| crystal | case | theory | remark | result |
|---|---|---|---|---|
| fcc Pb | - | PBEsol + Boltzmann transport with electron-phonon scattering | the same calculation in r2SCAN missed its lab check on Hall coefficients for a constant mean free path | ordinary Hall effect (OHE) coefficient at 295 K (weak field, negative for electrons) 0.564 ×10⁻¹⁰ m³/C; lattice-scattering-limited Hall mobility at 295 K 5.1 cm²/(V s) |
| rock-salt LaSe | r2SCAN-optimized geometry | r²SCAN + Boltzmann transport with a constant relaxation time | this method missed its lab check on Hall coefficients for a constant mean free path; without dispersion, so weakly bound layers or chains may lie too far apart | ordinary Hall effect (OHE) coefficient at 295 K (weak field, negative for electrons) -3.14 ×10⁻¹⁰ m³/C |